Computed values

Task: estimate the PBEsol result for B<sub>10</sub>N<sub>8</sub>AsP in No. 21.
Answer: formation energy from the elements -0.76 eV atom⁻¹

Task: estimate the PBEsol result for Co at the Pd position (4-fold site) in palladium silicide (Pd<sub>2</sub>Si) in No. 157 (substitution level 1/18).
Answer: energy of substitution 0.67 eV

Q: What does WC give for Y<sub>2</sub>TeSe in No. 99?
A: The electronic density of states near the Fermi level (within about 0.2 eV) is 0.479 states/eV per atom and the average Fermi velocity is 5.607 10⁵ m/s.

Q: What does vdW-DF2 give for Hg<sub>2</sub>InSe in No. 12 (remark: doubtful: it includes the strain energy of another functional's geometry)?
A: The formation energy from the elements is -0.08 eV atom⁻¹.